DFT results

r2SCAN predicts that intermetallic Fe3Ni6Ga (space group P21/m) has a minimum anti-site pair energy of -0.04 eV.
r2SCAN predicts that SnZnCuAgTe4 (space group I-4) (elements: metals) has a minimum anti-site pair energy of -0.03 eV.
r2SCAN+rVV10 predicts that the gallium bismuth phosphide Ga2BiP (space group I-42d) has a minimum anti-site pair energy of 1.36 eV.
r2SCAN+rVV10 predicts that chalcopyrite SnMgAs2 (elements: metals) has a minimum anti-site pair energy of 0.79 eV.
r2SCAN gives HfNiAs (space group Pnma) a minimum anti-site pair energy of 2.06 eV.
r2SCAN gives the titanium zinc germanide Ti4ZnGe7 (space group I-4m2) a minimum anti-site pair energy of -0.16 eV.
r2SCAN+rVV10 predicts that Pd2TlTe (space group Pmma) (elements: metals) has a minimum anti-site pair energy of 0.11 eV.
r2SCAN predicts that intermetallic NiAl2 (space group Fm-3m) (elements: metals) has a minimum anti-site pair energy of 2.48 eV.
r2SCAN predicts that Ga2Te3 (space group Cc) (remark: another defect is cheaper) has a minimum anti-site pair energy of 2.46 eV.
r2SCAN gives intermetallic Tc6Co5Ga (space group Pmma) a minimum anti-site pair energy of -0.07 eV.
r2SCAN gives the strontium copper silicide SrCu2Si2 (space group I4/mmm) a minimum anti-site pair energy of 0.93 eV.
r2SCAN gives V6FeAl (space group Pm-3) a minimum anti-site pair energy of 0.10 eV.
HSE06 predicts that the mercury beryllium selenide HgBeSe2 (space group I-42d) has a minimum anti-site pair energy of 0.76 eV.
r2SCAN+rVV10 predicts that PdGeTe4 (space group P2/m) has a minimum anti-site pair energy of 0.28 eV.
r2SCAN predicts that MgPdAl (space group Imma) has a minimum anti-site pair energy of 0.62 eV.
r2SCAN gives the iron cobalt silicide Fe2Co3Si (space group P-3m1) (elements: metals) a minimum anti-site pair energy of 0.32 eV.
r2SCAN predicts that RbAg5Se3 (space group P4/nbm) (remark: another defect is cheaper) has a minimum anti-site pair energy of 1.76 eV.
r2SCAN gives intermetallic LaGa2 (space group P6/mmm) (remark: another defect is cheaper) a minimum anti-site pair energy of 4.51 eV.
r2SCAN gives AlGaAsP (space group R3m) (elements: metals) a minimum anti-site pair energy of 0.07 eV.
r2SCAN gives the iron cobalt silicide FeCoSi2 (space group P21) a minimum anti-site pair energy of 0.06 eV.
PBEsol gives Tb2MgGe2 (space group P4/mbm) (elements: metals) a minimum anti-site pair energy of 2.03 eV.
r2SCAN gives USb (space group Pm-3m) a minimum anti-site pair energy of 2.63 eV.
PBEsol predicts that intermetallic Sc4Mg3Cu (space group P4/mmm) (elements: metals) has a minimum anti-site pair energy of 0.37 eV.
r2SCAN+rVV10 predicts that the cadmium beryllium telluride Cd3BeTe4 (space group I-42m) (elements: metals) has a minimum anti-site pair energy of 0.22 eV.
r2SCAN predicts that the iron gallium silicide Fe3Ga2Si4 (space group Cmcm) has a minimum anti-site pair energy of 0.23 eV.
r2SCAN gives the potassium rhodium boride KRh2B2 (space group I4/mmm) a minimum anti-site pair energy of 3.65 eV.
r2SCAN gives intermetallic Zr2FeGa8 (space group P4/mmm) a minimum anti-site pair energy of 1.70 eV.
r2SCAN predicts that CaGa2Al2 (space group I4/mmm) has a minimum anti-site pair energy of 0.43 eV.
r2SCAN gives the hafnium manganese phosphide HfMn4P2 (space group P42/mnm) (elements: metals) a minimum anti-site pair energy of 3.23 eV.
r2SCAN+rVV10 gives In2TeSe4 (space group I4/m) a minimum anti-site pair energy of 2.13 eV.
r2SCAN predicts that half-Heusler BiCoZr (remark: another defect is cheaper) has a minimum anti-site pair energy of 4.70 eV.
r2SCAN gives Pr2CuS (space group Cmcm) (remark: another defect is cheaper) a minimum anti-site pair energy of 2.91 eV.